First-principles data

| Formula | System | Method | Remark | E(adsorbed products) − E(separated reactants) [eV] |
|---|---|---|---|---|
| hydroxylated m-ZrO2(-111), bridging OH coverage 4.5 nm⁻² | reaction MoCl5 → MoCl4* + Cl* at a full inhibitor layer of (dimethylamino)trimethylsilane (bound by SiMe3(NMe2) + H* → SiC3H9* + C2H7N; 3.0 per nm²), 1.33 nm² supercell | optB88-vdW//r2SCAN+rVV10 | not checked against measurements; in the adsorbed product the ligand only bridges to the surface | -0.03 |